Calculated properties

We ran rev-vdW-DF2 on Ta(NH)Cl4 adsorbed on the N-terminated (10-11) surface of ε-TaN (remark: a bond is so stretched that an adsorbate may be little more than its pieces; some starts fell apart, so it may be short-lived) and found that its length of the N–H bond in the adsorbed state is 1.03 Å. When the aqueous equilibrium [Co(H2O)6]²⁺ + H2P2O7²⁻ ⇌ [Co(H2P2O7)(H2O)4] + 2 H2O (ligand, in any protonation state: pyrophosphate) is calculated with ωB97M-V/SMD//B3LYP-D4 with 12 explicit outer waters (remark: this method missed its lab check; the method's mean absolute error on like measurements is 1.8 log units), the decadic logarithm of the complexation constant at 25 °C is 2.8 and the standard molar Gibbs energy of reaction at 25 °C is -15.8 kJ mol⁻¹. We ran r2SCAN+rVV10 on one CO molecule in Si44N62H26 model of a-SiN:H with 20% hydrogen content (remark: not checked against measurements; the glass is a bond-switching model; for the intact gas, which may also react with the glass; in some cells what the saddle joins is unconfirmed, or the gas reacts beyond the saddle) and found that its 5-cell median of the bottleneck energy on the easiest permeation path through the glass, relative to the permeant in vacuum is 2.59 eV, its permeation barrier height ΔE‡ + ΔZPE (highest point of the easiest path through the glass minus the free gas, median of 5 cells) is 2.65 eV, its migration barrier from the lowest-energy site to the highest saddle point on the most favorable path through the glass, median across 5 simulation cells is 2.27 eV and its migration energy E_m including zero-point energy (highest point of the easiest path across the glass, relative to the most stable site, 5-cell median) is 2.29 eV. When the reaction cyclo[CH(O)CHCHCHCH]* → CHCHCHCHCHO* on Ru(0001) is calculated with harmonic transition-state theory on rev-vdW-DF2 (remark: this method missed its lab check on barriers), the log₁₀ of the forward rate constant k_f (s⁻¹) at 200 °C is 6.8, the log₁₀ of the forward rate constant k_f (s⁻¹) at 300 °C is 7.9, the log₁₀ of the forward rate constant k_f (s⁻¹) at 400 °C is 8.7 and the lg(k_rev/s⁻¹) at 300 °C is 2.2. When a vacancy of N next to interstitial H in Si2N2O (Cmc21) (charge +1, spin 1/2, about C1 symmetry, nucleus: H with 1 Si at 1.55 Å, part of the defect, 2.35 Å from the atom with the most spin) is calculated with r2SCAN on HSE06 geometries (remark: this charge is never the stable one), the isotropic component of the ¹H hyperfine tensor is 102 MHz, the electron–nuclear dipolar coupling A_dip of ¹H (A∥ = A_iso + 2A_dip) is 21.7 MHz and the net spin within the atom's Voronoi cell is 0.203 electrons. When a reaction intermediate on the gas-phase addition pathway from WO2Cl2 and HCHO to W(HCOO)(OH)Cl2 (singlet, whose only reacting bonds are the old H-C and the new C-O) is calculated with ωB97X-D3(BJ), the H-C bond length (bond that breaks during the reaction) is 1.10 Å, the H-C Mayer bond order (bond broken by the reaction) is 0.92, the d(H–O) for the bond formed by the reaction is 3.66 Å, the bond order (Mayer) of the H–O bond formed on going from reactants to products is 0.00, the d(C–O) for the bond formed by the reaction is 1.42 Å and the bond order (Mayer) of the C–O bond formed on going from reactants to products is 0.90. When the reaction Mo(PhEt)2(g) + 16 O2(g) → Mo(s) + 16 CO2(g) + 10 H2(g) (PhEt: ethylbenzene) is calculated with CCSD(T) with measured sublimation enthalpies, the ΔH(298 K) of reaction is -67.64 eV. When the Ga_{Si}–B_{Si} complex in α-quartz silica (P3221) (charge -1, spin 1/2, about C1 symmetry, nucleus: Si with 4 O at 1.60 to 1.62 Å, 3.56 Å from the atom with the most spin) is calculated with PBEsol on HSE06 geometries, the net spin within the atom's Voronoi cell is 0.002 electrons. We ran LAK on r2SCAN geometries on an In atom (bonded to 5 O; 3.90 Å from the defect) at an O vacancy holding one H (charge +1; as H on metal; the missing O was bonded to 1 In and 2 Ga; nearest metals Ga at 1.8 Å, Ga at 2.0 Å, In at 2.5 Å, In at 3.2 Å and Zn at 3.2 Å) in amorphous InGaZnO4 (cooled at 270 K/ps) (remark: such values missed their lab check, which had only other elements; a learned potential made the glass; includes a lasting rearrangement of the glass) and found that its ¹¹⁵In quadrupole coupling C_Q (eQV_zz/h) is -254 MHz. When the gas-phase reaction GaH2(NEt2) → GaH3 + EtN=CHMe is calculated with transition-state theory on PBE0-D3(BJ) (remark: not checked against measurements), the log10(k∞/s⁻¹) at 200 °C is -2.2, the log10(k∞/s⁻¹) at 300 °C is 0.5 and the log10(k∞/s⁻¹) at 400 °C is 2.4. We ran r2SCAN+rVV10//rev-vdW-DF2 on CH3OH* dissociation to CH2OH* + H* at the (111) surface of iridium (remark: not checked against measurements) and found that its ΔE of reaction with adsorbates at infinite separation is -0.32 eV. We ran scalar-relativistic r2SCAN on an isolated pair of neutral Li and Hg atoms (lowest electronic state found, spin-unrestricted) and found that its spin-squared expectation value ⟨S²⟩ at 1.5 Å is 0.75, its spin-squared expectation value ⟨S²⟩ at 1.6 Å is 0.75, its spin-squared expectation value ⟨S²⟩ at 1.8 Å is 0.75, its spin-squared expectation value ⟨S²⟩ at 2 Å is 0.75, its spin-squared expectation value ⟨S²⟩ at 2.2 Å is 0.75 and its spin-squared expectation value ⟨S²⟩ at 2.4 Å is 0.75.